Computed values

Calculations on LaCo in P63/mmc (ε_biax = +1% in the (0001) plane, all other strains zero) with PBEsol+DMFT yield a largest screened d-shell local moment in the paramagnetic phase of 0.456 Bohr magnetons, a largest equal-time local magnetic moment of any d shell of 1.480 Bohr magnetons and a quasiparticle mass renormalization of 1.810.
With PBEsol+DMFT, we obtain for Ti2O in P42/mnm (on the lattice of Zr2O) a largest screened d-shell local moment in the paramagnetic phase of 0.289 Bohr magnetons, a largest equal-time local magnetic moment of any d shell of 1.641 Bohr magnetons and a quasiparticle mass renormalization of 1.444.
With PBEsol+DMFT, we obtain for CaCoGe in P4/nmm (under 3 GPa pressure) a largest screened d-shell local moment in the paramagnetic phase of 0.214 Bohr magnetons, a largest equal-time local magnetic moment of any d shell of 1.397 Bohr magnetons and a quasiparticle mass renormalization of 1.263.
With PBEsol+DMFT, we obtain for Ti2FeIr2CuGa2 in P-4m2 (biaxially strained by -0.5% in the (001) plane) a largest screened d-shell local moment in the paramagnetic phase of 0.973 Bohr magnetons, a largest equal-time local magnetic moment of any d shell of 1.901 Bohr magnetons and a quasiparticle mass renormalization of 1.974.
With PBEsol+DMFT, we obtain for HfMn3Zn8 in P3m1 a largest screened d-shell local moment in the paramagnetic phase of 3.596 Bohr magnetons and a largest equal-time local magnetic moment of any d shell of 3.698 Bohr magnetons.
With PBEsol+DMFT, we obtain for CoAg6Al in P4/mmm (+2.25% biaxial strain in the (001) plane) a largest screened d-shell local moment in the paramagnetic phase of 1.773 Bohr magnetons and a largest equal-time local magnetic moment of any d shell of 1.907 Bohr magnetons.
With PBEsol+DMFT, we obtain for FeCoAl2 in P4/mmm a largest screened d-shell local moment in the paramagnetic phase of 0.442 Bohr magnetons, a largest equal-time local magnetic moment of any d shell of 1.659 Bohr magnetons and a quasiparticle mass renormalization of 1.571.
Calculations on Cu3Fe2Co in Pm with PBEsol+DMFT yield a largest screened d-shell local moment in the paramagnetic phase of 2.107 Bohr magnetons and a largest equal-time local magnetic moment of any d shell of 2.497 Bohr magnetons.
With PBEsol+DMFT, we obtain for SrRuSe3 in Pnma a largest screened d-shell local moment in the paramagnetic phase of 0.303 Bohr magnetons, a largest equal-time local magnetic moment of any d shell of 1.495 Bohr magnetons and a quasiparticle mass renormalization of 1.185.
With PBEsol+DMFT, we obtain for Mg6MnAs2 in P-62m (uniaxial [0001] strain of +1.5%) a largest screened d-shell local moment in the paramagnetic phase of 3.133 Bohr magnetons and a largest equal-time local magnetic moment of any d shell of 3.258 Bohr magnetons.
With PBEsol+DMFT, we obtain for Hf2ZrNbS8 in P3m1 (at 8 GPa) a largest screened d-shell local moment in the paramagnetic phase of 0.192 Bohr magnetons, a largest equal-time local magnetic moment of any d shell of 1.682 Bohr magnetons and a quasiparticle mass renormalization of 1.147.
With PBEsol+DMFT, we obtain for Ti2GaC MAX phase in P63/mmc (-2.4% uniaxial strain along [0001]) a largest screened d-shell local moment in the paramagnetic phase of 0.047 Bohr magnetons, a largest equal-time local magnetic moment of any d shell of 1.549 Bohr magnetons and a quasiparticle mass renormalization of 1.109.
Calculations on MnFe4 in C2/m (+2.4% biaxial strain in the (001) plane) with PBEsol+DMFT yield a largest screened d-shell local moment in the paramagnetic phase of 2.058 Bohr magnetons and a largest equal-time local magnetic moment of any d shell of 2.756 Bohr magnetons.
With PBEsol+DMFT, we obtain for TiAl2 in Cmmm a largest screened d-shell local moment in the paramagnetic phase of 0.110 Bohr magnetons, a largest equal-time local magnetic moment of any d shell of 1.650 Bohr magnetons and a quasiparticle mass renormalization of 1.154.
Calculations on CaPdS2O in Cmcm (at the lattice parameters of SrPdS2O) with PBEsol+DMFT yield a largest screened d-shell local moment in the paramagnetic phase of 0.151 Bohr magnetons, a largest equal-time local magnetic moment of any d shell of 0.955 Bohr magnetons and a quasiparticle mass renormalization of 1.123.
Calculations on CrCo3S4 in P-43m (-1% biaxial strain in the (001) plane) with PBEsol+DMFT yield a largest screened d-shell local moment in the paramagnetic phase of 0.423 Bohr magnetons, a largest equal-time local magnetic moment of any d shell of 1.923 Bohr magnetons and a quasiparticle mass renormalization of 1.572.